Computed values

Task: estimate the DFT (PBEsol) result for Ba4Ca3ScSb4 (I-42m).
Answer: bulk modulus 31 GPa

Q: What does DFT (PBEsol) give for PtAl4 (R-3m)?
A: The bulk modulus is 107 GPa.

Task: estimate the HSE06+D3(BJ) result for TaVCSe2 (P3m1, trigonal).
Answer: bulk modulus 99 GPa

Task: estimate the DFT (PBEsol) result for AlRh2Cd (Fm-3m, cubic).
Answer: bulk modulus 189 GPa

Q: What does PET-OMat-S (machine-learned potential) give for HfTaSi (Ima2)?
A: The bulk modulus is 170 GPa.

Task: estimate the PET-OMat-S (machine-learned potential) result for SnInAu (P6_3mc, hexagonal).
Answer: bulk modulus 47 GPa

Task: estimate the DFT (PBEsol) result for Al3Cu2CoCa3Sr3 (Cm, monoclinic).
Answer: bulk modulus 25 GPa

Task: estimate the PET-OMat-S (machine-learned potential) result for WVP2 (P-3m1, trigonal).
Answer: bulk modulus 189 GPa